According to PBEsol on HSE06 geometries, the Pt_Si-Cᵢ associate in diamond cubic silicon (space group Fd-3m, no. 227) (charge -1, spin 1/2, about Cs symmetry, nucleus: Si with 4 Si at 2.34 to 2.36 Å, 5.27 Å from the atom with the most spin, mean of 2 alike) (remark: another electronic state than HSE06's) has a net spin on the atom (in its Voronoi cell) of 0.005 electrons.